First-principles data

| crystal | space group | case | theory | result |
|---|---|---|---|---|
| lacunar spinel GaTa4Se8 | - | neutral gallium-on-selenium antisite (Ga_Se) (3-fold site), calculated in a cell of 26 atoms | DFT (PBEsol) | DOS within ~0.4 eV of E_F 0.390 states/eV per atom |
| monoclinic ordered W0.375Mo0.625N | Cm | neutral tungsten-on-molybdenum antisite (W_Mo) (site 3 of 3), calculated in a cell of 32 atoms | r2SCAN meta-GGA | DOS within ~0.4 eV of E_F 0.346 states/eV per atom |
| rhombohedral Al3Ni2 | R-3m | substitutional palladium on the nickel site (Pd_Ni), Pd doping level: 25% | PW91 | DOS within ~0.4 eV of E_F 0.633 states/eV per atom |
| rocksalt zirconium monoarsenide | - | neutral zirconium interstitial (Zr_i), calculated in a cell of 32 atoms | DFT (PBE) | DOS within ~0.4 eV of E_F 0.554 states/eV per atom |
| TiNbCo4 | F-43m | Hf substituting for Nb, 1 in 4 | DFT (PBEsol) | DOS within ~0.4 eV of E_F 1.416 states/eV per atom; electron spin polarization in an energy window around E_F -5.40 % |
| rhombohedral Zr3CN | R3c | substitutional selenium on the nitrogen site (Se_N), 1/6 substitution | DFT (PBEsol) | DOS within ~0.4 eV of E_F 0.594 states/eV per atom |
| triclinic Zr8CN7 | P-1 | substitutional sulfur on the nitrogen site (S_N) (site 2 of 4), 1/14 substitution | DFT (PBEsol) | DOS within ~0.4 eV of E_F 0.309 states/eV per atom |
| monoclinic calcium diantimonide (CaSb2) | P21/m | substitutional lead on the antimony site (Pb_Sb) (6-fold site), 1/16 substitution | r2SCAN meta-GGA | DOS within ~0.4 eV of E_F 0.214 states/eV per atom |
| SnSi3 | R-3m | - | AM05 | DOS within ~0.4 eV of E_F 0.099 states/eV per atom |
| trigonal HfZrTiN3 | P3m1 | - | DFT (PBE) | DOS within ~0.4 eV of E_F 0.336 states/eV per atom |
| hexagonal Ni6Cu2AgIn3 | P-6m2 | - | DFT (PBEsol) | DOS within ~0.4 eV of E_F 0.735 states/eV per atom; mixing enthalpy with respect to P-6m2 Ni2AgIn and P-6m2 Ni2CuIn 8.158 meV per atom |
| orthorhombic Li2Mg (100) surface | Cmcm | d_slab = 12.2 Å | r2SCAN meta-GGA | DOS within ~0.4 eV of E_F 0.512 states/eV per atom |